Computed values

MgIn14TcO24 (space group P1)
functional: r2SCAN meta-GGA
remark: the magnetic order is undecided
maximum magnetic moment on an individual atom: 1.75 μB
volume magnetization μ0M: 0.07 T
magnetic energy difference ΔE = E_other − EFM (lowest-energy other order): 0.0 meV per magnetic atom

Th4MnFe3Si4 (space group P-42m)
functional: r2SCAN meta-GGA
maximum magnetic moment on an individual atom: 2.85 μB
volume magnetization μ0M: 0.02 T
magnitude of the spin polarisation P at the Fermi energy: 54 %
magnetic energy difference ΔE = E_other − EFM (lowest-energy other order): -131 meV per magnetic atom

MnGeO4 (space group Cmmm, no. 65)
functional: r2SCAN+U
maximum magnetic moment on an individual atom: 2.57 μB
volume magnetization μ0M: 0.00 T
magnetic energy difference ΔE = E_other − EFM (lowest-energy other order): -7 meV per magnetic atom

Ni5Cu6Ga (space group P63, no. 173)
functional: r2SCAN meta-GGA
remark: the magnetic order is undecided
maximum magnetic moment on an individual atom: 0.47 μB
volume magnetization μ0M: 0.12 T
magnitude of the spin polarisation P at the Fermi energy: 34 %
magnetic energy difference ΔE = E_other − EFM (lowest-energy other order): 1 meV per magnetic atom

Cs2NaGdHF5 (space group I4mm, no. 107)
functional: r2SCAN meta-GGA
remark: the magnetic order is undecided
maximum magnetic moment on an individual atom: 6.83 μB
volume magnetization μ0M: 0.43 T
magnetic energy difference ΔE = E_other − EFM (lowest-energy other order): 0.0 meV per magnetic atom

CuBeAlO4 (space group Pnma, no. 62)
functional: r2SCAN+U
maximum magnetic moment on an individual atom: 1.01 μB
volume magnetization μ0M: 0.00 T
magnetic energy difference ΔE = E_other − EFM (lowest-energy other order): -1 meV per magnetic atom

Gd8Si8O27 (space group P1, no. 1)
functional: r2SCAN meta-GGA
remark: the magnetic order is undecided
maximum magnetic moment on an individual atom: 6.88 μB
volume magnetization μ0M: 0.00 T
magnetic energy difference ΔE = E_other − EFM (lowest-energy other order): -1 meV per magnetic atom

NiTcAsO7 (space group P-3)
functional: r2SCAN+U+rVV10
maximum magnetic moment on an individual atom: 1.70 μB
volume magnetization μ0M: 0.00 T
magnetic energy difference ΔE = E_other − EFM (lowest-energy other order): -2 meV per magnetic atom

Mo2MnSi2 (space group P4/mbm, no. 127)
functional: r2SCAN meta-GGA
maximum magnetic moment on an individual atom: 3.67 μB
volume magnetization μ0M: 0.00 T
magnitude of the spin polarisation P at the Fermi energy: 0.00 %
magnetic energy difference ΔE = E_other − EFM (lowest-energy other order): -262 meV per magnetic atom

Cr3Mn10Si5 (space group I4mm, no. 107)
functional: r2SCAN meta-GGA
maximum magnetic moment on an individual atom: 3.62 μB
volume magnetization μ0M: 0.16 T
magnitude of the spin polarisation P at the Fermi energy: 29 %

V2MoO7 (space group Pa-3, no. 205)
functional: r2SCAN meta-GGA
maximum magnetic moment on an individual atom: 0.66 μB
volume magnetization μ0M: 0.00 T
magnitude of the spin polarisation P at the Fermi energy: 0.00 %
magnetic energy difference ΔE = E_other − EFM (lowest-energy other order): -21 meV per magnetic atom

In17PaMo2TcO36 (space group P1)
functional: r2SCAN meta-GGA
remark: the magnetic order is undecided
maximum magnetic moment on an individual atom: 1.74 μB
volume magnetization μ0M: 0.05 T
magnetic energy difference ΔE = E_other − EFM (lowest-energy other order): 0.0 meV per magnetic atom

Pr2Ni2I (space group P63/mmc, no. 194)
functional: r2SCAN meta-GGA
remark: 4f moments left out; the magnetic order is undecided
maximum magnetic moment on an individual atom: 0.34 μB
volume magnetization μ0M: 0.05 T
magnitude of the spin polarisation P at the Fermi energy: 45 %
magnetic energy difference ΔE = E_other − EFM (lowest-energy other order): 0.0 meV per magnetic atom

Mn17O4(AsO6)2(AsO4)4 (space group P-1, no. 2)
functional: r2SCAN+U
maximum magnetic moment on an individual atom: 4.30 μB
volume magnetization μ0M: 0.00 T
magnetic energy difference ΔE = E_other − EFM (lowest-energy other order): -43 meV per magnetic atom

B2 FeCo (space group Pm-3m)
functional: OFR2
maximum magnetic moment on an individual atom: 2.88 μB
volume magnetization μ0M: 2.41 T
magnitude of the spin polarisation P at the Fermi energy: 54 %
magnetic energy difference ΔE = E_other − EFM (lowest-energy other order): 240 meV per magnetic atom
experimental value: ordered moment 2.9 μB (for Fe), saturation magnetisation 2.433 T (wairauite)

VFe2Co3Pd6 (space group P4/mmm, no. 123)
functional: r2SCAN meta-GGA
maximum magnetic moment on an individual atom: 3.05 μB
volume magnetization μ0M: 0.77 T
magnitude of the spin polarisation P at the Fermi energy: 66 %

Y3Zr2PbSn2 (space group Cmcm, no. 63)
functional: r2SCAN meta-GGA
maximum magnetic moment on an individual atom: 0.33 μB
volume magnetization μ0M: 0.00 T
magnitude of the spin polarisation P at the Fermi energy: 0.00 %
magnetic energy difference ΔE = E_other − EFM (lowest-energy other order): -6 meV per magnetic atom

Co2AlSb (space group I4/mmm, no. 139)
functional: r2SCAN meta-GGA
maximum magnetic moment on an individual atom: 0.89 μB
volume magnetization μ0M: 0.00 T
magnitude of the spin polarisation P at the Fermi energy: 0.00 %
magnetic energy difference ΔE = E_other − EFM (lowest-energy other order): -29 meV per magnetic atom

Y3Ta12NbO36 (space group P1, no. 1)
functional: r2SCANh
remark: the magnetic order is undecided
maximum magnetic moment on an individual atom: 1.05 μB
volume magnetization μ0M: 0.04 T

Tl23Cu8MoBr48 (space group P-1)
functional: r2SCAN+U+rVV10
remark: the magnetic order is undecided
maximum magnetic moment on an individual atom: 2.29 μB
volume magnetization μ0M: 0.01 T
magnetic energy difference ΔE = E_other − EFM (lowest-energy other order): 0.0 meV per magnetic atom

Sr7BeMn16F48 (space group P31m, no. 157)
functional: HSE06 hybrid DFT
remark: the magnetic order is undecided
maximum magnetic moment on an individual atom: 4.29 μB
volume magnetization μ0M: 0.00 T
magnetic energy difference ΔE = E_other − EFM (lowest-energy other order): -2 meV per magnetic atom

Ti2OsO6 (space group P-421m)
functional: r2SCAN meta-GGA
maximum magnetic moment on an individual atom: 0.74 μB
volume magnetization μ0M: 0.00 T
magnetic energy difference ΔE = E_other − EFM (lowest-energy other order): -130 meV per magnetic atom

Ni4VW3O16 (space group P2)
functional: r2SCAN meta-GGA
maximum magnetic moment on an individual atom: 1.70 μB
magnetic energy difference ΔE = E_other − EFM (lowest-energy other order): -6 meV per magnetic atom

Co3Pt (space group Pmma, no. 51)
functional: r2SCAN meta-GGA
maximum magnetic moment on an individual atom: 2.13 μB
volume magnetization μ0M: 1.50 T
magnitude of the spin polarisation P at the Fermi energy: 68 %
magnetic energy difference ΔE = E_other − EFM (lowest-energy other order): 42 meV per magnetic atom
experimental value: Co3Pt (phase not stated): saturation magnetisation 1.382 T